Computed values

1. Ga-Zn-O in the amorphous phase (Ga:Zn at. ratio 5:1), Ga atom (bonded to 5 O; 2.11 Å from the defect) at an O vacancy holding one H (charge +1; as H on metal; the missing O was bonded to 3 Ga and 1 Zn; nearest metals Ga at 1.7 Å, Ga at 2.1 Å, Ga at 2.3 Å, Zn at 2.8 Å and Ga at 3.5 Å): DFT-r2SCAN (remark: such values missed their lab check; a learned potential made the glass) ⁷¹Ga quadrupolar coupling constant C_Q 21.1 MHz, η (EFG) 0.72
2. non-crystalline Ga<sub>2</sub>O<sub>3</sub>, Ga atom (neighbours O at 1.86, 1.88, 1.95 and 2.17 Å; H at 1.67 Å; nearest metal Ga at 2.94 Å; 1.67 Å from the defect) at an O vacancy holding one H (charge -1; as H on metal; the missing O was bonded to 3 Ga; nearest metals Ga at 1.9 Å, Ga at 2.0 Å, Ga at 2.2 Å, Ga at 3.0 Å and Ga at 3.2 Å): HSE06 on r2SCAN geometries (remark: such values missed their lab check; a learned potential made the glass; metals trap two of the electrons) ⁷¹Ga quadrupolar coupling constant C_Q -15.6 MHz, η (EFG) 0.67
3. In-Ga-O in the amorphous phase (In:Ga at. ratio 1:5), Ga atom (neighbours O at 1.79, 1.85 and 2.00 Å; H at 1.52 Å; nearest metal Ga at 3.18 Å; 1.52 Å from the defect) at an O vacancy holding one H (charge -1; as H on metal; the missing O was bonded to 1 In and 2 Ga; nearest metals Ga at 1.8 Å, In at 2.1 Å, Ga at 2.1 Å, Ga at 3.4 Å and Ga at 3.6 Å): DFT-r2SCAN (remark: such values missed their lab check; a learned potential made the glass; metals trap two of the electrons, and in HSE06 such forms are almost never as stable as charge +1) ⁷¹Ga quadrupolar coupling constant C_Q 37.9 MHz, η (EFG) 0.85